Computed values

Ti4Ir7Si6 [#229], Nb-for-Ti substitution (NbTi), 1 in 8 by LDA -> DOS near EF (about ±0.4 eV) 0.756 states/eV per atom
A15 V3Pt by HSE06 -> DOS near EF (about ±0.4 eV) 0.790 states/eV per atom
Yb3Si5 [P31m], Ge substituting for Si (3-fold site), 1 in 15 by BEEF-vdW (remark: doubtful) -> DOS near EF (about ±0.4 eV) 0.377 states/eV per atom
W3VS7Te [P1], Ta substituting for W (next to 6 S), 1 in 6 by HSE06+D3(BJ) -> DOS near EF (about ±0.4 eV) 0.248 states/eV per atom